DFT results

[Co(NH3)5(OH)]2+ in water, octahedrally coordinated, singlet spin state by ωB97M-V/SMD//B3LYP-D4 with no outer waters => lowest Wiberg bond order from Co to ammonia 0.35, highest Wiberg bond order from Co to ammonia 0.39, WBI(Co–OH) 0.47